r²SCAN+U predicts that Cr5F13 [P21/m] has a calculated band gap of 1.8 eV.

DFT-r2SCAN gives RuBr2Cl6 [P-1, no. 2] a calculated band gap of 0.8 eV.

DFT-r2SCAN predicts that ordered Cs0.25Na0.75N3 [C2/m, no. 12] has a calculated band gap of 3.6 eV.

DFT-HSE06 predicts that Ag3NbSe3S [R3m, no. 160] has a calculated band gap of 2.2 eV.

r²SCAN+U gives FeP2O7 [C2, no. 5] a calculated band gap of 0.2 eV.

DFT-HSE06 predicts that 2H-LiTaSe2 has a calculated band gap of 1.0 eV.

r²SCAN+rVV10 gives Ba2AsP5 [P1] a calculated band gap of 0.1 eV.

DFT-r2SCAN predicts that Pb2Fe(CN)6 (lead ferrocyanide) [P-3, no. 147] has a calculated band gap of 3.8 eV.

GW (G₀W₀@r²SCAN) predicts that CaO [Pm-3m] has a calculated band gap of 5.5 eV. In the lab, CaO (Fm-3m) shows a band gap of 6.9 eV (direct, optical).

DFT-r2SCAN gives RbK2FeO4 [Fmm2, no. 42] a calculated band gap of 1.0 eV.

r²SCAN+U predicts that Li2Fe3RuO8 [C2/m, no. 12] has a calculated band gap of 0.4 eV.

DFT-HSE06 gives AgTaS3 [Cmcm, no. 63] a calculated band gap of 0.3 eV.

r²SCANh gives CsRbAgF6 [I-4m2, no. 119] a calculated band gap of 1.6 eV.

DFT-HSE06 gives PbSeO3 (lead selenite) [P21/m, no. 11] a calculated band gap of 4.2 eV. Measurements on it find a band gap of 3.17 eV.

DFT-r2SCAN gives GdRhAs [Pnma] a calculated band gap of 0.0 eV.

DFT-HSE06 predicts that LuAuOSe [Cmme] has a calculated band gap of 1.0 eV.